Simulation summary

At the r2SCAN level, BaMgTe2O7 in Ama2 (remark: signs depend on the cell's orientation) shows a piezoelectric polarisation per unit strain, e15 of 0.19 C/m2, a piezoelectric polarisation per unit strain, e24 of -0.12 C/m2, a piezoelectric polarisation per unit strain, e31 of -0.28 C/m2, a piezoelectric polarisation per unit strain, e32 of -0.06 C/m2 and a piezoelectric polarisation per unit strain, e33 of 0.86 C/m2.

According to r²SCAN+SOC, electron carriers in NaHF2 in R-3m has a (PF/τ)_max (300 K) of 3.3 ×10¹⁰ W/(m K² s), a (PF/τ)_max (600 K) of 9.3 ×10¹⁰ W/(m K² s) and a (PF/τ)_max (900 K) of 17 ×10¹⁰ W/(m K² s).